LuBiO₃ (R3c, No. 161) by r2SCAN meta-GGA → mean force-constant self-term for Lu 251 N/m, mean force-constant self-term for Bi 189 N/m, mean force-constant self-term for O 147 N/m
Nd₂SiO₄Se (Pbcm, No. 57) by r2SCAN meta-GGA → mean force-constant self-term for Nd 185 N/m, mean force-constant self-term for Si 717 N/m, mean force-constant self-term for O 272 N/m, mean force-constant self-term for Se 86 N/m
BaZn2(AsO4)2 (R-3) by r2SCAN meta-GGA → mean force-constant self-term for Ba 58 N/m, mean force-constant self-term for Zn 145 N/m, mean force-constant self-term for As 772 N/m, mean force-constant self-term for O 246 N/m
CaMnTeO₆ (P312, No. 149) by r²SCAN+U → mean force-constant self-term for Ca 106 N/m, mean force-constant self-term for Mn 499 N/m, mean force-constant self-term for Te 744 N/m, mean force-constant self-term for O 246 N/m
Hf2Hg (I4/mmm) by r2SCAN meta-GGA → mean force-constant self-term for Hf 146 N/m, mean force-constant self-term for Hg 69 N/m
Sr₃In₁₁ (Immm, No. 71) by r2SCAN meta-GGA → mean force-constant self-term for Sr 41 N/m, mean force-constant self-term for In 59 N/m
GeAs₄Se₈ (F-43m, No. 216) by r²SCAN+rVV10 → mean force-constant self-term for Ge 181 N/m, mean force-constant self-term for As 96 N/m, mean force-constant self-term for Se 94 N/m
TiIrSi (Pnma, No. 62) by r2SCAN meta-GGA → mean force-constant self-term for Ti 130 N/m, mean force-constant self-term for Ir 244 N/m, mean force-constant self-term for Si 232 N/m
Ir3Ge7 (Im-3m) by r2SCAN meta-GGA → mean force-constant self-term for Ir 259 N/m, mean force-constant self-term for Ge 151 N/m
Rb2Ba3Cu2Sb2S10 (C2/m) by r²SCAN+rVV10 → mean force-constant self-term for Rb 27 N/m, mean force-constant self-term for Ba 62 N/m, mean force-constant self-term for Cu 68 N/m, mean force-constant self-term for Sb 184 N/m, mean force-constant self-term for S 104 N/m
Na₂Mn₃Cl₈ (R-3m, No. 166) by r²SCAN+U → mean force-constant self-term for Na 28 N/m, mean force-constant self-term for Mn 87 N/m, mean force-constant self-term for Cl 61 N/m
ordered Mg₀.₅Cd₀.₅Se (I-42d, No. 122) by r²SCAN+rVV10 → mean force-constant self-term for Mg 100 N/m, mean force-constant self-term for Cd 90 N/m, mean force-constant self-term for Se 116 N/m
Rb₂Hg₃Se₄ (Ibam, No. 72) by r²SCAN+rVV10 → mean force-constant self-term for Rb 23 N/m, mean force-constant self-term for Hg 94 N/m, mean force-constant self-term for Se 90 N/m
YCuSeS (P3m1, No. 156) by r2SCAN meta-GGA → mean force-constant self-term for Y 125 N/m, mean force-constant self-term for Cu 54 N/m, mean force-constant self-term for Se 121 N/m, mean force-constant self-term for S 123 N/m
La₃ScS₆ (Pnnm, No. 58) by r2SCAN meta-GGA → mean force-constant self-term for La 121 N/m, mean force-constant self-term for Sc 122 N/m, mean force-constant self-term for S 96 N/m
MgInAlTe₄ (I-4, No. 82) by r²SCAN+rVV10 → mean force-constant self-term for Mg 77 N/m, mean force-constant self-term for In 116 N/m, mean force-constant self-term for Al 136 N/m, mean force-constant self-term for Te 101 N/m